Calculated properties

## orthorhombic Au1 Br1 C1 O1 (space group #59)
PET-OMAD-S+D3(BJ) (machine-learned potential) results
remark: doubtful: it relaxed to a cell whose proportions differ from the given one's by over 8%
softest optical mode frequency at q = 0 (negative if unstable): 26.31 1/cm

## KNaCu2Br4 (space group I222)
evGW0@r2SCAN results
calculated electronic band gap: 4.03 eV

## rhombohedral As2 Sc3 (space group #166)
HSE06 results
formation energy: -0.99 eV/atom

## trigonal Ga2 S3 Te1 Tl2 (space group #156), at a pressure of 1 GPa
LDA results
volume per atom: 25.0 Å3/atom

## orthorhombic Ba1 Mg2 O3 (space group #71), +1.6% (100) biaxial strain
rigid-ion Morse (force field) results
strain-induced change in total energy: 2.579 meV/atom
average in-plane stress (tensile positive): 1.979 GPa

## tetragonal Mn1 Pt1 (space group #123), uniaxial strain ∥ [001]: -1.6%
r2SCAN results
magnetization M: 0.00 μB/atom

## cubic Fe1 Ir7 (space group #225), at a pressure of 10 GPa
HSE06 results
remark: not the ground state
magnetization M: 0.59 μB/atom

## orthorhombic C4 Hf3 Nb1 (space group #47)
rev-vdW-DF2 results
calculated electronic band gap: 0.00 eV

## monoclinic Cd2 K2 Po2 S1 (space group #12)
PBEsol results
volume per atom: 33.9 Å3/atom

## tetragonal Cu1 H4 N1 S4 W1 (space group #82)
HSE06+D3(BJ) results
calculated electronic band gap: 2.42 eV

## trigonal N1 O1 Sb1 Th2 (space group #156)
PBEsol results
formation energy: -2.13 eV/atom

## orthorhombic Cd4 S1 Se4 Zn1 (space group #44), +3% shear deformation between [100] and [010]
r2SCAN results
remark: without LO-TO splitting
highest phonon wavenumber at q = 0 (without LO–TO splitting): 270 1/cm

## Hf3Rh6Zn2Ga (space group Immm), at 15 GPa
r2SCAN+rVV10 results
volume per atom: 14.1 Å3/atom

## triclinic O5 Rb2 S1 Se1 (space group #1)
r2SCAN results
softest optical mode frequency at q = 0 (negative if unstable): 48.65 1/cm

## post-perovskite CaPtO₃
r2SCAN results
calculated electronic band gap: 1.57 eV

## SnGeSeTe (space group R3m)
BEEF-vdW results
Debye temperature from elastic constants: 184.3 K